{"compound": "solid CuTi2(OiPr)9Cl", "system": "molecular solid, space group: P-1, formula units per primitive cell: 2", "method": "r2SCAN+rVV10//rev-vdW-DF2", "remark": "the same calculation in rev-vdW-DF2 missed its lab check on differences between like compounds", "sublimation energy at 0 K without ZPE [kJ mol⁻¹]": 176.3, "sublimation enthalpy at 298 K from the static energy with a −2RT correction [kJ mol⁻¹]": 171.3}
{"compound": "α-cristobalite SiO2(101) surface with 4.9 single silanol groups/nm²", "system": "reaction O-Zr(MeCp)2(OMe)* + H2O → O-Zr(MeCp)2(OH)* + MeOH (co-reactant's ligand exchange; following O-H* + Zr(MeCp)2Me(OMe) → O-Zr(MeCp)2(OMe)* + CH4; the grafted Zr is bonded to one O of the surface), lateral cell size 1.63 nm²", "method": "transition-state theory on HSE06-D3(BJ)//r2SCAN+rVV10", "remark": "r2SCAN+rVV10 missed its lab check on barriers; a higher saddle may lie on the way", "log_10 k(300 °C) for barrier crossing by the adsorbed reactant (k in s⁻¹)": 5.1, "log_10 k(400 °C) for barrier crossing by the adsorbed reactant (k in s⁻¹)": 6.1}
{"compound": "aqueous-phase HCl attack that cleaves the In–O bond of the In-silicate model cluster In(OH)2(H2O)-OSi(OH)3", "system": "pathway with the new ligand coordinating to the metal first, 3 additional explicit waters, preformed etchant complex at 1 mol/L", "method": "LC-ωPBE-D3(BJ)/SMD//B3LYP-D4", "remark": "this method missed its lab check; the change with temperature is unreliable; the metal has fewer neighbors than in many solids, so may react far more easily than its film; the metal may hold too few waters; ωB97M-V's barriers on metals are below measured ones; forms with a further bridge, which can be much lower, were left out", "log10(k_Eyring/s⁻¹) per bond at 80 °C with 1 mol/L pre-associated etchant": 8.4}
{"compound": "wurtzite ZnO co-doped with Na (16.7% of cation sites) and Y (16.7% of cation sites)", "system": "fully relaxed, single Zn32Na8Y8O48 SQS, single domain", "method": "r2SCAN+rVV10", "remark": "functionals disagree widely", "clamped-ion e33 [C m⁻²]": -0.45, "internal-strain part of the piezoelectric stress constant e33 [C m⁻²]": 2.03}
{"compound": "HfO2(-111) (monoclinic, hydroxylated, 2.3 terminal OH nm⁻² + 2.3 bridging OH nm⁻²)", "system": "O atom (in C4H13N2OSn; bonded to H and Sn, and to Hf of the surface) of the adsorbed product of the step O-Sn(NMe2)3* + H2O → O-Sn(NMe2)2(OH)* + HNMe2 (earlier: Sn(NMe2)4 binds at O-H and loses NMe2 as HNMe2), surface coverage 0.76 nm⁻²", "method": "HSE06 ΔSCF on r2SCAN+rVV10 geometries", "remark": "not checked against measurements; the product may have lower forms", "ΔBE(O 1s) vs. gas-phase H2O (reference O bonded to 2 H) [eV]": -2.48}
{"compound": "monoclinic zirconium oxide", "system": "(V(O)–Ga(Zr)) defect complex, charge +2, spin 1/2, on the O site with 3 Zr at a mean 2.09 Å, about C1 symmetry, nucleus: Zr with 7 O at 2.03 to 2.68 Å, 2.68 Å from the atom with the most spin", "method": "HSE06", "remark": "the isotropic part is numerically unsure by about 3 MHz; the isotropic part lacks core polarization", "A(⁹¹Zr) principal value (smallest in magnitude) [MHz]": 2.58, "intermediate-magnitude principal value of the ⁹¹Zr hyperfine tensor [MHz]": 2.68, "⁹¹Zr hyperfine interaction tensor eigenvalue of greatest magnitude [MHz]": 3.21}
{"compound": "the aqueous cleavage of the Ge-O bond of Ge(GeH3)3-OH (a cluster model of germanium) by water", "system": "3 further explicit waters, in pure water, associative path", "method": "LC-ωPBE-D3(BJ)/SMD//B3LYP-D4", "remark": "this method missed its lab check; the change with temperature is unreliable", "base-10 logarithm of the per-bond Eyring rate (s⁻¹) in neat water at 80 °C": -4.5, "base-10 logarithm of the per-bond Eyring rate (s⁻¹) in neat water at 160 °C": -2.8}
{"compound": "polar orthorhombic (space group No. 29) HfO2 co-substituted with La (12.5% of cation sites) and Si (6.25% of cation sites) plus compensating O-site vacancies (3.12% of O sites)", "system": "unstressed, disorder represented by a single Hf26La4Si2O62 quasirandom cell", "method": "r2SCAN+rVV10", "mean atomic charge of La from Bader analysis [e]": 2.16, "mean atomic charge of Hf from Bader analysis [e]": 2.72, "mean atomic charge of Si from Bader analysis [e]": 3.30, "mean atomic charge of O from Bader analysis [e]": -1.39}
{"compound": "gas-phase dissociative ionization e⁻ + Hf(NMe2)3(O2CH) → Hf(NMe2)3 + O2CH⁺ (rearranged) + 2 e⁻", "method": "ωB97M-V//ωB97X-D3(BJ)", "remark": "not checked against measurements", "0 K thermochemical limit for the reaction [eV]": 13.50}
{"compound": "amorphous InGaZnO4 with 6.9 OH/nm²", "system": "band of the bend of OH bonded to Ga and In (mixed with the antisymmetric deformation of SiH3 bonded to O; umbrella of SiH3 bonded to O; the higher in wavenumber of 2 such; one mode per cell) at the reacting site after the step O-H* + SiH3(NiPr2) → O-SiH3* + HNiPr2, A_cell = 1.2 nm²", "method": "r2SCAN+rVV10", "remark": "such values missed their lab check in r2SCAN+rVV10; one small patch, and a learned potential made the glass; the product may have lower forms", "ν̃_harm [cm^-1]": 1007, "harmonic frequency ω of the deuterated analog (D for H) [cm^-1]": 747}
{"compound": "amorphous oxide with a metal composition of In:Ga:Zn = 1:3:6", "system": "O atom (of those within 4 Å) whose 1s level changes most at an O vacancy holding one H (charge -1; with two electrons trapped on metals)", "method": "HSE06 ΔSCF on r2SCAN geometries", "remark": "not checked against measurements; a learned potential made the glass; some sites may ionize in a larger cell; some sites aren't minima in HSE06; some sites include a lasting rearrangement of the glass; most sites are probably less stable than at charge +1", "intersite spread in the chemical shift of the O 1s photoelectron binding energy (1σ, 31 sites) [eV]": 0.42}
{"compound": "interstitial H in amorphous In-Si-Zn-O with an In:Si:Zn atomic ratio of 3:1:2", "method": "r2SCAN", "remark": "a learned potential made the glass; not checked against measurements; the RPA puts such levels lower in energy; some of its traps are shallow in r2SCAN, and may ionise in a larger cell", "spread (1σ) of the +1/-1 defect transition level over sites [eV]": 0.26, "standard deviation of the (+1/-1) charge transition level over sites, after any downhill hop in each charge state [eV]": 0.25}
{"compound": "the aqueous oxidation of the Si-H bond of SiH(SiH3)F-H (a cluster model of silicon) by H2O2", "system": "3 further explicit waters, etchant at 1 mol/L, multistep oxidation", "method": "DLPNO-CCSD(T)/CBS//B3LYP-D4 plus ωB97M-V/SMD solvation", "remark": "this method missed its lab check; the change with temperature is unreliable", "log10 of the Eyring rate constant per bond (s⁻¹) at 80 °C and 1 M etchant": -5.1}
{"compound": "wurtzite ZnO", "space_group": "P63mc", "system": "Tc on Zn's site, net spin 2 μB at charge +3 and 1 μB at charge +2", "method": "r2SCAN", "remark": "the spin is unsure", "configuration coordinate displacement ΔQ for the +3/+2 transition [amu^½ Å]": 2.08, "ΔR_max between charge states +3 and +2 [Å]": 0.10}
{"compound": "aqueous silicon–hydrogen bond oxidation in the SiH(SiH3)2–H cluster model of Si with HO2⁻ as the oxidant", "system": "no additional explicit water molecules, 1 M etchant, stepwise oxidation", "method": "DLPNO-CCSD(T)/CBS//B3LYP-D4 plus ωB97M-V/SMD solvation", "remark": "this method missed its lab check; with so few waters the separated reactants lie too high, so the etchant seems too reactive", "ΔG(separated reactants → reactant complex) at 25 °C [kJ mol⁻¹]": 24.8, "free energy of the adduct intermediate relative to the isolated reactants at 25 °C [kJ mol⁻¹]": -3.7, "relative free energy ΔG of transition state 2 (H–O formation with rupture of Si–H and O–O) at 25 °C with the separated reactants taken as zero [kJ mol⁻¹]": 38.8, "relative Gibbs energy of the post-reaction complex (25 °C, separated reactants as zero) [kJ mol⁻¹]": -436.7}
{"compound": "Si(110) with a single fluorine atom chemisorbed on each first-layer silicon atom", "system": "etch step (*Si)(*SiF)SiF2 + H2O(g) → (*Si)SiF2(OH) + *SiHF (H2O breaking the Si-Si chain bond; once the site has reacted with 1 F2), 1.25 nm² slab model", "method": "RPBE//r2SCAN+rVV10", "remark": "r2SCAN+rVV10 missed its lab check on barriers", "activation energy from the adsorbed state [eV]": 1.87, "barrier height relative to the separated reactants [eV]": 1.83, "reverse barrier [eV]": 1.66}
{"compound": "indium zinc oxide (amorphous, 2 In per 1 Zn)", "system": "O atom (bonded to 3 In and 1 Zn; 3.06 Å from the defect) at interstitial H (charge -1; as a hydroxyl; nearest metals Zn at 2.2 Å, In at 2.3 Å, In at 2.4 Å, In at 2.6 Å and Zn at 2.7 Å)", "method": "LAK on r2SCAN geometries", "remark": "such values missed their lab check; a learned potential made the glass; it may ionize in a larger cell; metals trap two of the electrons, and in HSE06 such forms are almost never as stable as charge +1; includes a lasting rearrangement of the glass; the sign means little, as η is near 1", "¹⁷O NMR quadrupolar coupling parameter C_Q [MHz]": -1.78}
{"compound": "(0001) face of β-Si3N4 carrying 6.0 Si–H and 6.0 NH per nm²", "system": "etch step (*N)2(*NH)SiH + HF(g) → (*N)2(*NH)SiF + H2(g) (HF replacing H), 1.50 nm² slab model", "method": "r2SCAN+rVV10", "Si-F distance at the transition state (a bond that the reaction forms) [Å]": 2.02, "H-H distance at the transition state (a bond that the reaction forms) [Å]": 0.93, "scissile F–H bond length in the transition structure [Å]": 1.22, "scissile Si–H bond length in the transition structure [Å]": 1.70, "lower bound on the wavenumber of the unstable (imaginary) mode at the TS [cm^-1]": 822}
{"compound": "Ta(NMe2)5 adsorbed on fluorinated anatase TiO2(101), with 5.2 terminal F and 5.2 bridging F per nm²", "system": "undissociated, 0.86 molecules/nm²", "method": "HSE06-D3//r2SCAN+rVV10", "remark": "not checked against measurements; the program warned about an electronic state; the gap nearly closes, so it's sensitive to the cell and method", "adsorption energy E_ads (negative = exothermic) [eV]": -1.45}
{"compound": "fluorinated α-Al2O3(0001), with 15.3 F per nm²", "system": "reaction Al(CF3COO)2* + F* → Al vacancy + AlF(CF3COO)2(g) at a top Al atom (originally bonded to 3 O and 3 F), 1.37 nm² cell", "method": "HSE06-D3(BJ)//r2SCAN+rVV10", "remark": "not checked against measurements; a state may be metastable", "ΔE_des of the etch product [eV]": 2.74}
{"compound": "barium titanium oxide (BaTiO3)", "space_group": "#99", "system": "tetragonal perovskite phase, [101] shear on (010), remaining stresses relaxed to zero", "method": "HSE06 on r2SCAN geometries", "remark": "the same calculation in r2SCAN missed its lab check; in r2SCAN the structure is unstable, or nearly so, even before it's strained; the structure may change to another form before the highest stress; the functionals may not fail in the same way; earlier instabilities weren't tested", "ideal shear strength (estimated at the r2SCAN peak strain) [GPa]": 11.8}
{"compound": "gallium zinc oxide (amorphous, 5 Ga per 1 Zn)", "system": "O atom (bonded to 3 Ga; 2.64 Å from the defect) at an O vacancy holding one H (charge -1; as H on metal; the missing O was bonded to 3 Ga; nearest metals Ga at 1.6 Å, Ga at 1.7 Å, Ga at 2.2 Å, Ga at 3.2 Å and Ga at 3.3 Å)", "method": "LAK on r2SCAN geometries", "remark": "such values missed their lab check; a learned potential made the glass; metals trap two of the electrons", "¹⁷O NMR quadrupolar coupling parameter C_Q [MHz]": 5.11}
{"compound": "reaction H2* → 2 H* on CH3-precovered (8.9 nm⁻²), Al/Rh-terminated RhAl(110)", "system": "lateral cell area: 1.01 nm²", "method": "RPBE//rev-vdW-DF2", "remark": "not checked against measurements", "reaction energy for separately adsorbed reactants and products [eV]": 0.04}
{"compound": "H2O adsorbed on Ru(0001) precovered with 5.9 Cl per nm²", "system": "1.02 nm² cell", "method": "optB88-vdW//rev-vdW-DF2", "remark": "the same calculation in rev-vdW-DF2 missed its lab check on clean surfaces", "E_ads (negative if bound) [eV]": -0.85, "E_ads − E_ads(clean surface), positive if weaker [eV]": -0.24}